{"formula": "CaMg2Sb2", "sg": "P-3m1, no. 164", "case": "uniaxial [1-100] strain of +2.4%", "xc": "DFT-PBE", "electron band mass [mₑ]": 0.30}
{"formula": "AlInN2", "sg": "Cm", "xc": "DFT-r2SCAN", "electron band mass [mₑ]": 0.19}
{"formula": "TiZrPTe2", "case": "free-standing 2D crystal, ΔL/L0 = +4.8% along the in-plane direction orthogonal to a shortest lattice vector, other dimensions clamped", "xc": "DFT-PBEsol", "mean distance to the closest neighbouring atom [Å]": 2.650, "thickness t measured between outermost atomic centres [Å]": 6.333, "d_min(Ti–first shell) [Å]": 2.494, "largest Ti–ligand distance in the first coordination shell [Å]": 2.819}
{"formula": "Y3C2Br", "sg": "P-3m1", "case": "-0.75% biaxial strain in the (0001) plane", "xc": "DFT (LDA)", "out-of-plane strain normal to (0001) [%]": 0.454}
{"formula": "Pb2NbSnO6", "sg": "P4mm, no. 99", "xc": "DFT-r2SCAN", "mass per unit volume [g/cm^3]": 8.270, "mean distance to the closest neighbouring atom [Å]": 2.088, "cell length a [Å]": 5.846, "c-axis length [Å]": 4.242, "⟨dNN⟩ (Nb site, 6-fold coordination) [Å]": 2.034}
{"formula": "Na2HCl", "sg": "R-3m", "case": "-0.5% biaxial strain in the (10-10) plane", "xc": "PBEsol+D3(BJ)", "V/N [Å3/atom]": 17.2}
{"formula": "SrPbTi2O6", "sg": "P4/mmm, no. 123", "case": "under biaxial strain of +1.5% in the (001) plane, other dimensions fixed", "xc": "DFT-PBE", "remark": "doubtful", "hole effective mass mh* harmonically averaged over directions [mₑ]": 1.728}
{"formula": "LaScB2Se6", "sg": "R-3, no. 148", "xc": "DFT-PBEsol", "electron band mass [mₑ]": 0.92}